First-principles data

When an ordered monolayer of the amine C4H11N (R-NH2 → RNH2*, R = butyl) on bare Ni(111) surface (coverage 3.85 molecules nm⁻², 1 per surface cell) is calculated with BEEF-vdW on rev-vdW-DF2 geometries (remark: this kind of calculation missed its lab check; such changes were mostly too negative), the change in work function on coating is -2.65 eV.
When an ordered monolayer of the sulfonic acid C10H5F17O3S (R-SO3H → RSO3* + H*, R = 1H,1H,2H,2H-perfluorodecyl, H* on a surface anion) on pristine (010) surface of β-Ga2O3 (coverage 2.91 molecules nm⁻², 2 per surface cell) is calculated with optB88-vdW on rev-vdW-DF2 geometries (remark: this kind of calculation missed its lab check; such changes were mostly too negative), the change in work function on coating (the step in the vacuum level, with no band bending) is 0.69 eV.
When an ordered monolayer of the phosphonic acid C12H27O3P (R-PO(OH)2 → RPO3H* + ½ H2, R = dodecyl) on bare Ta(110) surface (coverage 3.72 molecules nm⁻², 2 per surface cell) is calculated with rev-vdW-DF2 (remark: this kind of calculation missed its lab check; such changes were mostly too negative), the change in work function on coating is -2.36 eV.
We ran optB88-vdW on rev-vdW-DF2 geometries on an ordered monolayer of the thiol C12H26S (R-SH → RS* + ½ H2, R = dodecyl) on bare Ti(0001) surface (coverage 5.39 molecules nm⁻², 2 per surface cell) (remark: this kind of calculation missed its lab check; r2SCAN+rVV10's magnetism here may be an artefact; such changes were mostly too negative; noisy by about 0.05 eV; without spin, though the layer may be magnetic) and found that its change in work function on coating is -2.10 eV.
When an ordered monolayer of the amine C12H27N (R-NH2 → RNH2*, R = dodecyl) on adsorbate-free MgO(100) (coverage 3.25 molecules nm⁻², 2 per surface cell) is calculated with r2SCAN+rVV10 on rev-vdW-DF2 geometries (remark: this kind of calculation missed its lab check; such changes were mostly too negative), the change in work function on coating (the step in the vacuum level, with no band bending) is -1.39 eV.
We ran r2SCAN+rVV10 on rev-vdW-DF2 geometries on an ordered monolayer of the thiol C10H5F17S (R-SH → RS* + ½ H2, R = 1H,1H,2H,2H-perfluorodecyl) on bare Ir(111) surface (coverage 3.14 molecules nm⁻², 2 per surface cell) (remark: this kind of calculation missed its lab check; such changes were mostly too negative) and found that its change in work function on coating is -0.46 eV.
When an ordered monolayer of the thiol C11H24OS (R-SH → RS* + H*, R = 11-hydroxyundecyl, H* on a surface anion) on adsorbate-free AlN(10-10) (coverage 3.24 molecules nm⁻², 1 per surface cell) is calculated with optB88-vdW on rev-vdW-DF2 geometries (remark: this kind of calculation missed its lab check; such changes were mostly too negative), the change in work function on coating (the step in the vacuum level, with no band bending) is -1.71 eV.
We ran BEEF-vdW on rev-vdW-DF2 geometries on an ordered monolayer of the carboxylic acid C5H10O2 (R-COOH → RCOO* + ½ H2, R = butyl) on bare CoSi2(111), ending in a Si-Co-Si trilayer (3.28 molecules per nm², 2 per cell) (remark: this kind of calculation missed its lab check; such changes were mostly too negative) and found that its change in work function on coating is -2.11 eV.
When an ordered monolayer of the carboxylic acid C7HF5O2 (R-COOH → RCOO* + ½ H2, R = pentafluorophenyl) on bare Rh(111) (2.68 molecules per nm², 1 per cell) is calculated with r2SCAN+rVV10 on rev-vdW-DF2 geometries (remark: this kind of calculation missed its lab check; such changes were mostly too negative), the change in work function on coating is 0.10 eV.
When an ordered monolayer of the amine C4H11N (R-NH2 → RNH2*, R = butyl) on bare Pt(111) surface (coverage 3.75 molecules nm⁻², 1 per surface cell) is calculated with optB88-vdW on rev-vdW-DF2 geometries (remark: this kind of calculation missed its lab check; such changes were mostly too negative; noisy by about 0.05 eV), the change in work function on coating is -3.15 eV.
When an ordered monolayer of the thiol C6H6S (R-SH → RS* + H*, R = phenyl, H* on a surface anion) on bare tetragonal SrTiO3(001), SrO-ended (coverage 4.95 molecules nm⁻², 3 per surface cell) is calculated with BEEF-vdW on rev-vdW-DF2 geometries (remark: this kind of calculation missed its lab check; such changes were mostly too negative; protons moved, so the layer isn't quite the equation's product), the change in work function on coating (the step in the vacuum level, with no band bending) is 2.40 eV.
We ran rev-vdW-DF2 on an ordered monolayer of the thiol C12H10S (R-SH → RS* + H*, R = biphenyl-4-yl, H* on a surface anion) on uncoated rutile-phase TiO2(110) (coverage 2.61 molecules nm⁻², 1 per surface cell) (remark: this kind of calculation missed its lab check; sensitive to the slab's thickness; such changes were mostly too negative) and found that its change in work function on coating (the step in the vacuum level, with no band bending) is -0.57 eV.
We ran rev-vdW-DF2 on an ordered monolayer of C6H6O (R-OH → RO* + ½ H2, R = phenyl) on adsorbate-free NiAl(110) (coverage 4.33 molecules nm⁻², 2 per surface cell) (remark: this kind of calculation missed its lab check; such changes were mostly too negative) and found that its change in work function on coating is -1.35 eV.
We ran optB88-vdW on rev-vdW-DF2 geometries on an ordered monolayer of the carboxylic acid C12H22O2 (R-COOH → RCOO* + ½ H2, R = undec-10-enyl) on bare Co(0001) surface (coverage 3.81 molecules nm⁻², 1 per surface cell) (remark: this kind of calculation missed its lab check; such changes were mostly too negative; noisy by about 0.05 eV) and found that its change in work function on coating is -1.07 eV.
We ran optB88-vdW on rev-vdW-DF2 geometries on an ordered monolayer of C6H6O (R-OH → RO* + H*, R = phenyl, H* on a surface anion) on bare rutile GeO2(110) (2.8 molecules per nm², 1 per cell) (remark: this kind of calculation missed its lab check; sensitive to the slab's thickness; such changes were mostly too negative) and found that its change in work function on coating (the step in the vacuum level, with no band bending) is -1.17 eV.
When an ordered monolayer of the carboxylic acid C9H18O2 (R-COOH → RCOO* + ½ H2, R = octyl) on adsorbate-free RuAl(110) (coverage 5.32 molecules nm⁻², 2 per surface cell) is calculated with BEEF-vdW on rev-vdW-DF2 geometries (remark: this kind of calculation missed its lab check; r2SCAN+rVV10's magnetism here may be an artefact; such changes were mostly too negative), the change in work function on coating is -1.28 eV.
When an ordered monolayer of the thiol C18H38S (R-SH → RS* + ½ H2, R = octadecyl) on bare Cu(110) surface (coverage 4.46 molecules nm⁻², 2 per surface cell) is calculated with r2SCAN+rVV10 on rev-vdW-DF2 geometries (remark: this kind of calculation missed its lab check; without the metal adatoms that real thiolates bind; such changes were mostly too negative; a thicker slab binds a little more weakly), the change in work function on coating is -0.60 eV.
We ran rev-vdW-DF2 on an ordered monolayer of the alcohol C18H38O (R-OH → RO* + H*, R = octadecyl, H* on a surface anion) on uncoated rutile-phase SnO2(110) (coverage 4.66 molecules nm⁻², 2 per surface cell) (remark: this kind of calculation missed its lab check; sensitive to the slab's thickness; such changes were mostly too negative; protons moved, so the layer isn't quite the equation's product) and found that its change in work function on coating (the step in the vacuum level, with no band bending) is -2.17 eV.
When an ordered monolayer of the amine C10H6F17N (R-NH2 → RNH2*, R = 1H,1H,2H,2H-perfluorodecyl) on bare Pd(111) surface (coverage 2.54 molecules nm⁻², 1 per surface cell) is calculated with BEEF-vdW on rev-vdW-DF2 geometries (remark: this kind of calculation missed its lab check; r2SCAN+rVV10's magnetism here may be an artefact; such changes were mostly too negative), the change in work function on coating is -1.20 eV.
We ran rev-vdW-DF2 on an ordered monolayer of the silanetriol C18H40O3Si (O-H* + R-Si(OH)3 → O-Si(OH)2R* + H2O, R = octadecyl) on hydroxylated wurtzite ZnO(0001), with 5.6 bridging OH per nm² (coverage 3.7 molecules nm⁻², 2 per surface cell) (remark: this kind of calculation missed its lab check; the polar slab has an unscreened field; such changes were mostly too negative; the silanes aren't cross-linked; protons moved, so the layer isn't quite the equation's product; includes a rearrangement of the surface) and found that its change in work function on coating (the step in the vacuum level, with no band bending) is 2.08 eV.
When an ordered monolayer of the thiol C8H18S (R-SH → RS* + ½ H2, R = octyl) on bare Ru(10-10) (4.36 molecules per nm², 1 per cell) is calculated with r2SCAN+rVV10 on rev-vdW-DF2 geometries (remark: this kind of calculation missed its lab check; such changes were mostly too negative), the change in work function on coating is -1.01 eV.
We ran optB88-vdW on rev-vdW-DF2 geometries on an ordered monolayer of the alkene C9H10 (Si-H* + R-CH=CH2 → Si-CH2CH2R*, R = benzyl) on H/Si(111) (1 ML, on-top sites) (coverage 3.13 molecules nm⁻², 2 per surface cell) (remark: this kind of calculation missed its lab check; such changes were mostly too negative) and found that its change in work function on coating (the step in the vacuum level, with no band bending) is -0.45 eV.
We ran r2SCAN+rVV10 on rev-vdW-DF2 geometries on an ordered monolayer of the carboxylic acid C12H24O2 (R-COOH → RCOO* + ½ H2, R = undecyl) on bare Ag(111) surface (coverage 3.97 molecules nm⁻², 2 per surface cell) (remark: this kind of calculation missed its lab check; such changes were mostly too negative) and found that its change in work function on coating is -0.02 eV.
We ran BEEF-vdW on rev-vdW-DF2 geometries on an ordered monolayer of the silanetriol C11H27NO3Si (O-H* + R-Si(OH)3 → O-Si(OH)2R* + H2O, R = 11-aminoundecyl) on 4H-polytype SiC(0001) with every topmost Si atom bearing one OH (coverage 4.88 molecules nm⁻², 2 per surface cell) (remark: this kind of calculation missed its lab check; on the hexagonally stacked one of this polytype's two terraces; such changes were mostly too negative; the silanes aren't cross-linked; the uncoated slab has two close forms, which differ in work function) and found that its change in work function on coating (the step in the vacuum level, with no band bending) is 0.45 eV.